Simulation summary

Q: What does r2SCAN give for SrGe(BO3)2 (#148)?
A: The r.m.s. amplitude of thermal vibration of Sr along the c-axis at T = 298 K is 0.076 Å, the √⟨u_⊥c²⟩ of Sr at 298 K is 0.088 Å, the r.m.s. amplitude of thermal vibration of Ge along the c-axis at T = 298 K is 0.072 Å, the √⟨u_⊥c²⟩ of Ge at 298 K is 0.056 Å, the r.m.s. amplitude of thermal vibration of B along the c-axis at T = 298 K is 0.079 Å and the √⟨u_⊥c²⟩ of B at 298 K is 0.065 Å.

Q: What does r²SCAN+rVV10 give for Ba3Si2P4 (C2/c)?
A: The u_rms(Ba) along a at 298 K is 0.109 Å, the square root of the b-axis mean-square displacement of Ba at 298 K is 0.106 Å, the r.m.s. amplitude of thermal vibration of Ba along the c-axis at T = 298 K is 0.123 Å, the u_rms(Si) along a at 298 K is 0.086 Å, the square root of the b-axis mean-square displacement of Si at 298 K is 0.091 Å and the r.m.s. amplitude of thermal vibration of Si along the c-axis at T = 298 K is 0.095 Å.

Task: estimate the r²SCAN+rVV10 result for K2CdSb(SH)S3 (#2).
Answer: u_rms(K) along a at 298 K 0.187 Å, square root of the b-axis mean-square displacement of K at 298 K 0.160 Å, r.m.s. amplitude of thermal vibration of K along the c-axis at T = 298 K 0.162 Å, u_rms(Cd) along a at 298 K 0.144 Å, square root of the b-axis mean-square displacement of Cd at 298 K 0.144 Å and r.m.s. amplitude of thermal vibration of Cd along the c-axis at T = 298 K 0.136 Å

Task: estimate the r²SCAN+rVV10 result for Sr4BiNTe (#107).
Answer: r.m.s. amplitude of thermal vibration of Sr along the c-axis at T = 298 K 0.112 Å, √⟨u_⊥c²⟩ of Sr at 298 K 0.110 Å, r.m.s. amplitude of thermal vibration of Bi along the c-axis at T = 298 K 0.094 Å, √⟨u_⊥c²⟩ of Bi at 298 K 0.104 Å, r.m.s. amplitude of thermal vibration of N along the c-axis at T = 298 K 0.124 Å and √⟨u_⊥c²⟩ of N at 298 K 0.087 Å

Task: estimate the r²SCAN+U result for MgZnMnO4 (#74).
Answer: u_rms(Mn) along a at 298 K 0.052 Å, square root of the b-axis mean-square displacement of Mn at 298 K 0.058 Å, r.m.s. amplitude of thermal vibration of Mn along the c-axis at T = 298 K 0.054 Å, u_rms(O) along a at 298 K 0.065 Å, square root of the b-axis mean-square displacement of O at 298 K 0.069 Å and r.m.s. amplitude of thermal vibration of O along the c-axis at T = 298 K 0.066 Å

Q: What does r2SCAN give for Mg6Ge2Si (#71)?
A: The u_rms(Si) along a at 298 K is 0.085 Å, the square root of the b-axis mean-square displacement of Si at 298 K is 0.084 Å and the r.m.s. amplitude of thermal vibration of Si along the c-axis at T = 298 K is 0.082 Å.

Task: estimate the r2SCAN result for Y2Mo4O15 (#14).
Answer: u_rms(Y) along a at 298 K 0.085 Å, square root of the b-axis mean-square displacement of Y at 298 K 0.079 Å, r.m.s. amplitude of thermal vibration of Y along the c-axis at T = 298 K 0.084 Å, u_rms(Mo) along a at 298 K 0.091 Å, square root of the b-axis mean-square displacement of Mo at 298 K 0.086 Å and r.m.s. amplitude of thermal vibration of Mo along the c-axis at T = 298 K 0.089 Å

Q: What does r²SCAN+U give for LuVO3 perovskite?
A: The u_rms(O) along a at 298 K is 0.070 Å, the square root of the b-axis mean-square displacement of O at 298 K is 0.076 Å and the r.m.s. amplitude of thermal vibration of O along the c-axis at T = 298 K is 0.072 Å.

Task: estimate the r2SCAN result for matlockite-type SrClF (#129).
Answer: r.m.s. amplitude of thermal vibration of Sr along the c-axis at T = 298 K 0.098 Å, √⟨u_⊥c²⟩ of Sr at 298 K 0.089 Å, r.m.s. amplitude of thermal vibration of Cl along the c-axis at T = 298 K 0.108 Å, √⟨u_⊥c²⟩ of Cl at 298 K 0.112 Å, r.m.s. amplitude of thermal vibration of F along the c-axis at T = 298 K 0.106 Å and √⟨u_⊥c²⟩ of F at 298 K 0.100 Å

Q: What does r²SCAN+rVV10 give for Cs3InO3 (#14)?
A: The u_rms(Cs) along a at 298 K is 0.140 Å, the square root of the b-axis mean-square displacement of Cs at 298 K is 0.148 Å, the r.m.s. amplitude of thermal vibration of Cs along the c-axis at T = 298 K is 0.139 Å, the u_rms(In) along a at 298 K is 0.113 Å, the square root of the b-axis mean-square displacement of In at 298 K is 0.118 Å and the r.m.s. amplitude of thermal vibration of In along the c-axis at T = 298 K is 0.103 Å.

Q: What does r2SCAN give for SrNiC2 (#38)?
A: The u_rms(C) along a at 298 K is 0.092 Å, the square root of the b-axis mean-square displacement of C at 298 K is 0.064 Å and the r.m.s. amplitude of thermal vibration of C along the c-axis at T = 298 K is 0.074 Å.

Q: What does r2SCAN give for BiIn2TaO8 (#65)?
A: The u_rms(Bi) along a at 298 K is 0.054 Å, the square root of the b-axis mean-square displacement of Bi at 298 K is 0.086 Å, the r.m.s. amplitude of thermal vibration of Bi along the c-axis at T = 298 K is 0.055 Å, the u_rms(In) along a at 298 K is 0.069 Å, the square root of the b-axis mean-square displacement of In at 298 K is 0.071 Å and the r.m.s. amplitude of thermal vibration of In along the c-axis at T = 298 K is 0.056 Å.

Q: What does r2SCAN give for HfZrC2 (#123)?
A: The r.m.s. amplitude of thermal vibration of Hf along the c-axis at T = 298 K is 0.047 Å, the √⟨u_⊥c²⟩ of Hf at 298 K is 0.048 Å, the r.m.s. amplitude of thermal vibration of Zr along the c-axis at T = 298 K is 0.047 Å, the √⟨u_⊥c²⟩ of Zr at 298 K is 0.047 Å, the r.m.s. amplitude of thermal vibration of C along the c-axis at T = 298 K is 0.059 Å and the √⟨u_⊥c²⟩ of C at 298 K is 0.059 Å.

Task: estimate the r2SCAN result for Ga2O(PO4) (#2).
Answer: u_rms(O) along a at 298 K 0.078 Å, square root of the b-axis mean-square displacement of O at 298 K 0.082 Å and r.m.s. amplitude of thermal vibration of O along the c-axis at T = 298 K 0.076 Å

Q: What does r2SCAN give for CaInAlS4 (#63)?
A: The u_rms(Al) along a at 298 K is 0.110 Å, the square root of the b-axis mean-square displacement of Al at 298 K is 0.097 Å, the r.m.s. amplitude of thermal vibration of Al along the c-axis at T = 298 K is 0.104 Å, the u_rms(S) along a at 298 K is 0.143 Å, the square root of the b-axis mean-square displacement of S at 298 K is 0.104 Å and the r.m.s. amplitude of thermal vibration of S along the c-axis at T = 298 K is 0.113 Å.

Task: estimate the r²SCAN+rVV10 result for BaYCuTe2Se (#63).
Answer: u_rms(Cu) along a at 298 K 0.160 Å, square root of the b-axis mean-square displacement of Cu at 298 K 0.126 Å, r.m.s. amplitude of thermal vibration of Cu along the c-axis at T = 298 K 0.122 Å, u_rms(Te) along a at 298 K 0.094 Å, square root of the b-axis mean-square displacement of Te at 298 K 0.093 Å and r.m.s. amplitude of thermal vibration of Te along the c-axis at T = 298 K 0.097 Å

Task: estimate the r2SCAN result for BaGa4O7 (P63/m).
Answer: r.m.s. amplitude of thermal vibration of Ba along the c-axis at T = 298 K 0.073 Å, √⟨u_⊥c²⟩ of Ba at 298 K 0.088 Å, r.m.s. amplitude of thermal vibration of Ga along the c-axis at T = 298 K 0.064 Å, √⟨u_⊥c²⟩ of Ga at 298 K 0.062 Å, r.m.s. amplitude of thermal vibration of O along the c-axis at T = 298 K 0.078 Å and √⟨u_⊥c²⟩ of O at 298 K 0.079 Å

Task: estimate the r²SCAN+U result for Y2FeAlO6 (#14).
Answer: u_rms(Al) along a at 298 K 0.059 Å, square root of the b-axis mean-square displacement of Al at 298 K 0.060 Å, r.m.s. amplitude of thermal vibration of Al along the c-axis at T = 298 K 0.058 Å, u_rms(O) along a at 298 K 0.070 Å, square root of the b-axis mean-square displacement of O at 298 K 0.070 Å and r.m.s. amplitude of thermal vibration of O along the c-axis at T = 298 K 0.071 Å

Q: What does r²SCAN+rVV10 give for CuHg2GaTe4 (#121)?
A: The r.m.s. amplitude of thermal vibration of Cu along the c-axis at T = 298 K is 0.143 Å, the √⟨u_⊥c²⟩ of Cu at 298 K is 0.144 Å, the r.m.s. amplitude of thermal vibration of Hg along the c-axis at T = 298 K is 0.159 Å, the √⟨u_⊥c²⟩ of Hg at 298 K is 0.173 Å, the r.m.s. amplitude of thermal vibration of Ga along the c-axis at T = 298 K is 0.123 Å and the √⟨u_⊥c²⟩ of Ga at 298 K is 0.123 Å.

Task: estimate the r²SCAN+rVV10 result for Ag2MnSnSe4 (#31).
Answer: u_rms(Sn) along a at 298 K 0.128 Å, square root of the b-axis mean-square displacement of Sn at 298 K 0.132 Å, r.m.s. amplitude of thermal vibration of Sn along the c-axis at T = 298 K 0.124 Å, u_rms(Se) along a at 298 K 0.163 Å, square root of the b-axis mean-square displacement of Se at 298 K 0.147 Å and r.m.s. amplitude of thermal vibration of Se along the c-axis at T = 298 K 0.144 Å

Task: estimate the r2SCAN result for AgFeS2 (#122).
Answer: r.m.s. amplitude of thermal vibration of Ag along the c-axis at T = 298 K 0.191 Å, √⟨u_⊥c²⟩ of Ag at 298 K 0.161 Å, r.m.s. amplitude of thermal vibration of Fe along the c-axis at T = 298 K 0.112 Å, √⟨u_⊥c²⟩ of Fe at 298 K 0.113 Å, r.m.s. amplitude of thermal vibration of S along the c-axis at T = 298 K 0.129 Å and √⟨u_⊥c²⟩ of S at 298 K 0.123 Å

Task: estimate the r2SCAN result for Cs2CO3 (#14).
Answer: u_rms(O) along a at 298 K 0.204 Å, square root of the b-axis mean-square displacement of O at 298 K 0.170 Å and r.m.s. amplitude of thermal vibration of O along the c-axis at T = 298 K 0.242 Å

Q: What does r2SCAN give for NbGe2 (#181)?
A: The r.m.s. amplitude of thermal vibration of Nb along the c-axis at T = 298 K is 0.055 Å, the √⟨u_⊥c²⟩ of Nb at 298 K is 0.058 Å, the r.m.s. amplitude of thermal vibration of Ge along the c-axis at T = 298 K is 0.063 Å and the √⟨u_⊥c²⟩ of Ge at 298 K is 0.071 Å.

Q: What does r²SCAN+U give for NaMnO2 (#59)?
A: The u_rms(Na) along a at 298 K is 0.090 Å, the square root of the b-axis mean-square displacement of Na at 298 K is 0.098 Å, the r.m.s. amplitude of thermal vibration of Na along the c-axis at T = 298 K is 0.084 Å, the u_rms(Mn) along a at 298 K is 0.054 Å, the square root of the b-axis mean-square displacement of Mn at 298 K is 0.085 Å and the r.m.s. amplitude of thermal vibration of Mn along the c-axis at T = 298 K is 0.061 Å.